Ca2NiCuSn4 [Amm2] by DFT (PBEsol) -> volume 22.9 Å³ per atom
SrLaO4 [C2/m] by SevenNet-l3i5 (machine-learned potential) -> volume 16.7 Å³ per atom